Calculated properties

Q: What does r2SCAN+rVV10 with HSE06 band edges give for the NiAl (110)–HfO2 (111) (baddeleyite type) interface?
A: The electron barrier height is 1.67 eV.

Task: estimate the r2SCAN+rVV10 with HSE06 band edges result for a monoclinic Ni3Sn4 (100)/orthorhombic YScO3 (100) stack (remark: this method failed a lab check: a barrier's change between two metals on one substrate).
Answer: electron barrier height 2.65 eV and hole barrier height 3.65 eV

Q: What does r2SCAN with HSE06 band edges give for InAlP2 (001) contacted by Yb3Ge5 (remark: this method failed a lab check: a barrier's change between two contacts on one III–V crystal; this method failed a lab check: a barrier's change between two nitrides or other such compounds on Si or Ge)?
A: The electron barrier height is 0.697 eV and the hole barrier height is 1.53 eV.

Q: What does r2SCAN+rVV10 with HSE06 band edges give for a cubic VIr3 (100)/orthorhombic Sr2Ta2O7 (010) stack (remark: this method failed a lab check: a barrier's change between two metals on one substrate)?
A: The electron barrier height is 0.0465 eV and the hole barrier height is 4.31 eV.